First-principles data

Within PBE, In3GaBN5 (No. 160) is found to have a crystallographic density D_x of 6.215 g/cc, a mean NN distance of 1.948 Å, a cell parameter a of 3.339 Å, a c of 41.09 Å and an average distance from the B site to its 4 nearest neighbors of 1.865 Å.
CaCoO3 (Pm-3m) (at 12 GPa) was studied in MACE-MPA-0 (machine-learned potential), where its V/N equals 10.0 A^3/atom.